Calculated properties

Formula	Symmetry	Functional	Result
HfPbO3	R-3c, #167	DFT-HSE06	ρ_calc 10.47 g cm⁻³; mean nearest-neighbour distance 2.175 Å; lattice constant a 5.804 Å; unit-cell parameter c 14.15 Å; average distance from Hf to its 6 nearest neighbors 2.075 Å
Zr6ON	P312, #149	DFT-r2SCAN	ρ_calc 6.594 g cm⁻³; mean nearest-neighbour distance 2.277 Å; lattice constant a 5.696 Å; unit-cell parameter c 10.35 Å; average distance from O to its 6 nearest neighbors 2.299 Å; average distance from N to its 6 nearest neighbors 2.274 Å
Zn4CdSeS3Te	C2, #5	DFT-r2SCAN	ρ_calc 4.902 g cm⁻³; mean nearest-neighbour distance 2.413 Å; lattice constant a 5.675 Å; lattice parameter b 28.48 Å; unit-cell parameter c 5.673 Å; angle between the a and c axes of the conventional cell 90.52 deg
Ni5PtPd2	Cmmm, #65	DFT-PBEsol	ρ_calc 11.99 g cm⁻³; mean nearest-neighbour distance 2.539 Å; lattice constant a 7.167 Å; lattice parameter b 7.359 Å; unit-cell parameter c 3.685 Å; average distance from Pt to its 12 nearest neighbors 2.599 Å
LaAgW2O8	I-4	DFT-r2SCAN	ρ_calc 7.315 g cm⁻³; mean nearest-neighbour distance 1.917 Å; lattice constant a 5.402 Å; unit-cell parameter c 11.55 Å; average distance from W to its 4 nearest neighbors 1.799 Å
Mg4Ac4Ge4I3Br	Pm	rev-vdW-DF2	ρ_calc 5.547 g cm⁻³; mean nearest-neighbour distance 3.012 Å; lattice constant a 7.915 Å; lattice parameter b 4.572 Å; unit-cell parameter c 14.77 Å; angle between the a and c axes of the conventional cell 100.3 deg
AlGaSTeSe	P1, #1	DFT-r2SCAN	ρ_calc 4.161 g cm⁻³; mean nearest-neighbour distance 2.339 Å; lattice constant a 6.800 Å; lattice parameter b 6.833 Å; unit-cell parameter c 6.916 Å; average distance from Se to its 3 nearest neighbors 2.462 Å
PtIr3B8	Fmm2, #42	DFT-r2SCAN	ρ_calc 12.24 g cm⁻³; mean nearest-neighbour distance 1.915 Å; lattice constant a 6.295 Å; lattice parameter b 9.168 Å; unit-cell parameter c 8.067 Å; average distance from Ir to its 8 nearest neighbors 2.208 Å